Calculated properties

With PBEsol on HSE06 geometries, we obtain for Sc on Hf's site next to a vacancy of O in monoclinic HfO2 in P21/c (charge 0, spin 1/2, on the O site with 3 Hf at a mean 2.08 Å, about C1 symmetry, nucleus: O with 2 Hf at 2.02 to 2.04 Å and 1 Sc at 2.12 Å, 3.65 Å from the atom with the most spin) a ¹⁷O isotropic hyperfine coupling constant of -7.96 MHz, an axial component of the ¹⁷O hyperfine tensor, (A∥ − A_iso)/2 of -2.10 MHz, an eQV_zz/h at the ¹⁷O nucleus of 0.77 MHz and a local spin population from Voronoi analysis of 0.034 electrons.